Simulation summary

## strontium dialuminate (space group C2/c, No. 15)
HSE06 results
calculated direct gap Eg^dir: 5.59 eV
measured: SrAl4O7 (C2/c): optical gap = 5.11 eV (powder, doped with 15% Dy3+, combustion synthesis, UV absorption)

## Ca2SbI (space group I41/amd, No. 141)
r²SCAN results
electron effective mass: 0.37 mₑ